| crystal | symmetry | case | theory | remark | result |
|---|---|---|---|---|---|
| monoclinic CuBSSe | Cc, no. 9 | - | DFT (LDA) | doubtful: it includes the strain energy of another functional's geometry | heat of formation -0.30 eV/atom |
| monoclinic Zn₄S₃Se | Cm, no. 8 | - | hybrid DFT (HSE06) | - | calculated band gap 2.83 eV |
| U2O2Te | I4/mmm | (101) surface, 7.4 Å film | PBEsol+SOC | doubtful | electron work function 2.45 eV |
| orthorhombic Al₃Pd | Pnma, no. 62 | (1 0 0)-oriented surface, 10.1 Å film | r2SCAN+D3(BJ) | doubtful: the cells may differ in a second way, such as a distortion that only some of them made, so their differences needn't come from the stated change | surface energy 1.68 J m-2 |